- Fe2CoPdNi2, slab model of the (100) surface, about 11 Å thick (on the ordered crystal's own axes), with Ir for the outermost Ni: HSE12s magnetic moment per atom 1.8 μ_B/atom
- tetragonal WFePt2 (P4/mmm), (110) surface plane, 5.8 Å film: HSEsol magnetic moment per atom 0.9 μ_B/atom
- orthorhombic CoPt2Ni (Pmm2): OFR2 magnetic moment per atom 0.8 μ_B/atom
- rhombohedral MnPdS2 (R-3m): hybrid DFT (HSE06) magnetic moment per atom 0.8 μ_B/atom
- ZrCo2Ni4 (I4/mmm), (101) surface, 3.7 Å film: hybrid DFT (HSE06) magnetic moment per atom 0.9 μ_B/atom
- monoclinic BaAg2VSe2S2 (C2): AM05 magnetic moment per atom 0.1 μ_B/atom
- RbNdS2 (R-3m), (11-20) surface, 4.1 Å film: MGGAC magnetic moment per atom 0.8 μ_B/atom
- tetragonal Ti3Co2Al (P4/mmm), (110) surface plane, 8.0 Å film: DFT (r2SCAN) (remark: doubtful) magnetic moment per atom 0.1 μ_B/atom
- monoclinic HfVSe3Te (Cm), 2D form, 2 layers: rVV10 magnetic moment per atom 0.2 μ_B/atom
- monoclinic Fe13Si2 (C2/m), (100) surface plane, 11.3 Å film: HSEsol magnetic moment per atom 2.4 μ_B/atom
- orthorhombic Sr4FePtO8 (Cmmm): DFT (r2SCAN) magnetic moment per atom 0.3 μ_B/atom
- NaLiCuF6 (P312), (11-20) surface, 7.5 Å film: DFT (r2SCAN) magnetic moment per atom 0.2 μ_B/atom
- Mn2Ni4Zn3 (C2/m): DFT (PBEsol) magnetic moment per atom 0.8 μ_B/atom
- cubic Cs2TlRuF6 (Fm-3m), (110) surface plane, 9.8 Å film: DFT (PBEsol) magnetic moment per atom 0.1 μ_B/atom
- GdCu2Ge2 (I4/mmm): DFT (PBEsol) magnetic moment per atom 1.4 μ_B/atom
- TaCo2Ni (I-4m2), (100) surface, 9.0 Å film: hybrid DFT (HSE06) magnetic moment per atom 0.8 μ_B/atom
- hexagonal TiFeP (P-62m), (10-10) surface plane, 10.2 Å film: DFT (PBEsol) magnetic moment per atom 0.2 μ_B/atom
- Sc2FeSi2 (C2/m), (010) surface, 5.9 Å film: HISS magnetic moment per atom 0.5 μ_B/atom
- trigonal KMnSbI6 (P312), (11-20) surface plane, 7.6 Å film: HISS magnetic moment per atom 0.6 μ_B/atom
- tetragonal NpOSe (P4/nmm), (100) surface plane, 3.8 Å film: DFT (PBEsol) magnetic moment per atom 1.0 μ_B/atom
- orthorhombic V2Pd3Au3 (Fmmm): DFT (r2SCAN) magnetic moment per atom 0.7 μ_B/atom
- SrCuMnGe2 (I-4m2), (100) surface, 4.2 Å film: hybrid DFT (HSE06) magnetic moment per atom 0.8 μ_B/atom
- monoclinic V2Sn3S10 (C2/m), 2D form, 1 layer: r²SCAN+D3(BJ) magnetic moment per atom 0.1 μ_B/atom
- tetragonal Ti4MnBi2 (I4/mcm), (100) surface plane, 10.4 Å film: DFT (PBEsol) magnetic moment per atom 0.1 μ_B/atom
- orthorhombic NiMoO4 (Cmcm), (110) surface plane, 4.7 Å film: hybrid DFT (HSE06) magnetic moment per atom 0.3 μ_B/atom
- monoclinic GdS2 (P2_1/c), (001) surface plane, 11.6 Å film: DFT (PBEsol) magnetic moment per atom 2.3 μ_B/atom
- orthorhombic Hf2WTiO8 (Imm2): DFT (PBEsol) magnetic moment per atom 0.2 μ_B/atom
- monoclinic VPt3S2Se6 (Pm): r²SCAN+D3(BJ) magnetic moment per atom 0.1 μ_B/atom
- Co5Ni2, slab model of the (001) surface, about 11 Å thick ({210} on the underlying cubic axes), with Fe for the outermost Co: HISS (remark: doubtful: the run may have ended in a false, metastable or unconverged electronic or spin state) magnetic moment per atom 1.8 μ_B/atom
- monoclinic IrCo7Ni2 (C2/m): DFT (r2SCAN) magnetic moment per atom 1.5 μ_B/atom
- tetragonal LaMnTiGe2 (I-4m2), (100) surface plane, 8.1 Å film: DFT (r2SCAN) (remark: doubtful) magnetic moment per atom 0.4 μ_B/atom
- CrRh8, slab model of the (100) surface, about 8 Å thick ({110} on the underlying cubic axes), with Au for the outermost Rh: DFT (r2SCAN) (remark: doubtful) magnetic moment per atom 0.1 μ_B/atom